DFT results

At the r2SCAN+rVV10 level, an unsupported 4-cation-layer HfO2 (110) slab cleaved from the monoclinic P21/c phase (zero adsorbate coverage) (remark: not checked against measurements) shows a mean metal–ligand bond distance ⟨d⟩ in metal layer 1 numbered from the surface and averaged over the two faces of 2.063 angstrom and a mean metal–ligand bond distance ⟨d⟩ in metal layer 2 numbered from the surface and averaged over the two faces of 2.111 angstrom.

At the r2SCAN+rVV10 level, an unsupported 6-cation-layer ZrO2 (010) slab cleaved from the monoclinic P21/c phase (under -1.5% biaxial strain, clean surfaces) (remark: not checked against measurements) shows a mean metal–ligand bond distance ⟨d⟩ in metal layer 1 numbered from the surface and averaged over the two faces of 2.078 angstrom, a mean metal–ligand bond distance ⟨d⟩ in metal layer 2 numbered from the surface and averaged over the two faces of 2.133 angstrom and a mean metal–ligand bond distance ⟨d⟩ in metal layer 3 numbered from the surface and averaged over the two faces of 2.128 angstrom.

At the r2SCAN+rVV10 level, a free-standing (101) film of 5 cation layers cut from tetragonal (P42/nmc) Hf0.5Zr0.5O2 (indexed on a 3.6 × 3.6 × 5.2 Å cell, Hf and Zr in alternate planes, with 3 HCl taken up on each face per 45 Å² cell) (remark: not checked against measurements; it may have no barrier to the lower form; sensitive to the arrangement of H; only metastable) shows a mean nearest-neighbor cation–anion distance in cation layer 1 from the face with higher E_vac of 2.168 angstrom, a mean nearest-neighbor cation–anion distance in cation layer 2 from the face with higher E_vac of 2.119 angstrom, a mean nearest-neighbor cation–anion distance in cation layer 3 from the face with higher E_vac of 2.136 angstrom, a mean nearest-neighbor cation–anion distance in cation layer 4 from the face with higher E_vac of 2.131 angstrom and a mean nearest-neighbor cation–anion distance in cation layer 5 from the face with higher E_vac of 2.156 angstrom.